First-principles data

[r²SCAN] BaS3O9 (space group P21): C46 = 2.9 GPa
[r2SCAN+rVV10 and r2SCAN] CuAlTe₂ (space group Pm): C44 = 7.4 GPa, C55 = 12.3 GPa, C66 = 0.8 GPa, C15 = 4.2 GPa, C25 = 1.6 GPa, C35 = -0.5 GPa
[r2SCAN+rVV10 and r2SCAN] AgZnInTe3 (space group Cm): C44 = 20.0 GPa, C55 = 17.3 GPa, C66 = 11.9 GPa, C15 = -2.0 GPa, C25 = -4.8 GPa, C35 = 6.7 GPa
[r²SCAN] CaAl2SiN4 (space group Pmn21): C44 = 72.0 GPa, C55 = 118 GPa, C66 = 109 GPa
[r²SCAN] ZnBeSe2 (space group Pna21): C11 = 128 GPa, C12 = 49.1 GPa, C13 = 33.7 GPa, C22 = 131 GPa, C23 = 35.2 GPa, C33 = 153 GPa
[r²SCAN] alpha-BiB₃O₆ (space group C2): C46 = -7.7 GPa
[r²SCAN] CsCdPO₄ (space group P2₁): C44 = 14.6 GPa, C55 = 12.9 GPa, C66 = 18.2 GPa, C15 = -4.6 GPa, C25 = 3.3 GPa, C35 = -6.0 GPa
[r²SCAN] half-Heusler HfCoBi: C11 = 265 GPa, C12 = 71.9 GPa, C44 = 61.0 GPa
[r2SCAN+rVV10 and r2SCAN] C₁₆H₁₄K₂N₆O₅ (space group C2): C11 = 29.2 GPa, C12 = 11.2 GPa, C13 = 10.1 GPa, C22 = 24.9 GPa, C23 = 16.1 GPa, C33 = 19.4 GPa
[r2SCAN+rVV10 and r2SCAN] KNdGeS₄ (space group P2₁): C46 = -0.2 GPa
[r²SCAN] AuAsOS (space group P2₁): C11 = 38.6 GPa, C12 = 12.3 GPa, C13 = 6.6 GPa, C22 = 24.6 GPa, C23 = 8.3 GPa, C33 = 35.8 GPa
[r2SCAN and HSE06] AgCrTeO₆ (space group Cc): C11 = 273 GPa, C12 = 118 GPa, C13 = 56.0 GPa, C22 = 242 GPa, C23 = 49.0 GPa, C33 = 111 GPa
[r²SCAN] Li3VO4·6H2O (space group R3): C11 = 66.7 GPa, C12 = 37.2 GPa, C13 = 29.5 GPa, C33 = 65.7 GPa, C44 = 12.7 GPa, C14 = 2.1 GPa
[r²SCAN] In₃AlN₄ (space group Cm): C46 = -3.0 GPa
[r2SCAN+rVV10 and r2SCAN] Ga₄Sb₃As (space group P-43m): C11 = 94.6 GPa, C12 = 42.1 GPa, C44 = 46.9 GPa
[r2SCAN+rVV10 and r2SCAN] CH3LaO7S (space group P43): C11 = 79.2 GPa, C12 = 22.7 GPa, C13 = 30.8 GPa, C33 = 96.6 GPa, C44 = 23.9 GPa, C66 = 7.2 GPa